According to r²SCAN, a regular C-C bond with added 2 H near the interface of SiO2 on the polar faces of 4H-SiC (model 4) (in the 4H-SiC, 1.1 Å away from interface 1 with SiO2, Si face (0001)) (remark: one site in one model; one charge is only metastable; the defect moves or rebonds away from this site; the same calculation in HSE06 missed its lab check) has an ε(+2/0) − E_VBM, 4H-SiC of -0.01 eV, an ε(+1/0) − E_VBM, 4H-SiC of -0.60 eV, an ε(0/-1) − E_VBM, 4H-SiC of 3.93 eV and an ε(0/-2) − E_VBM, 4H-SiC of 3.07 eV.